Calculated properties

[r2SCAN meta-GGA] ZnO, Li(Zn), -1 charge state, C_3v configuration: average Li–O bond length over 4 bonds to the defect Li = 1.970 Å, total spin magnetic moment = 0 Bohr magnetons